Simulation summary

crystal  space group  system  theory  remark  result
alpha-quartz SiO2  No. 154  C_O–F_O center  PBE0  C_O–F_O(+1) has rearranged away from the named sites; C_O–F_O(0) has rearranged away from the named sites  E(0/+1) - E_VBM 1.85 eV
Sn2TeSe6  No. 12  Sb_Sn center  r2SCAN+rVV10 with HSE06 band edges  -  number of unpaired electrons (q = +1) 0.00; number of unpaired electrons (q = 0) 1; number of unpaired electrons (q = -1) 0.00
CaZn2As2  No. 164  (10-12)-oriented surface, As-terminated, with Zn beneath  DFT-r2SCAN  -  E_surf 0.67 J/m2
Hf6C5N  No. 12  (10-1)-oriented surface, Hf6C5N-terminated, with Hf6C5N beneath  DFT-r2SCAN  -  E_surf 1.80 J/m2
baddeleyite (ZrO2)  -  Ge_Zr–Ta_Zr center  DFT-HSE06  -  E(+1/+2) - E_VBM 0.31 eV; E_CBM - E(+1/+2) 4.89 eV; E(-1/+1) - E_VBM 3.58 eV; E_CBM - E(-1/+1) 1.63 eV
Hf3Ni4Sb4  No. 121  (001)-oriented surface, terminated by a half layer of Ni, with Sb beneath  DFT-r2SCAN  -  WF 3.83 eV
La5O2NS4  No. 12  Vac_N center, in the growth that favours it most  r2SCAN with HSE06 band edges  further charges may be stable  defect formation energy E^f for a mid-gap Fermi level -0.16 eV
Sr2Mg17  No. 194  (10-11)-oriented surface, terminated by Mg (out of 3 Mg), with Sr beneath  DFT-r2SCAN  -  WF 3.37 eV
MnPd5S  P4/mmm  (101) surface, ending in half a plane of Pd over Pd and Pd  DFT-r2SCAN  -  directionally averaged tensile surface stress 0.7 N/m
Sr5NbN5  No. 57  interstitial strontium (Sr_i) diffusion, ion charge: 2, path: the easiest  r2SCAN on a learned potential's paths  -  migration energy barrier 0.13 eV
HfZrO4  No. 7  Mg_Hf–Y_Hf center, an ordered alloy  DFT-HSE06  Mg_Hf–Y_Hf can rearrange into a lower defect  total magnetization for charge state q = 0 1 μ_B; total magnetization for charge state q = -1 0 μ_B
kotoite-type Ni3(BO3)2  -  migration of the nickel vacancy, ion charge: 2, path: the easiest  HSE06 on a learned potential's paths  -  migration energy barrier 1.80 eV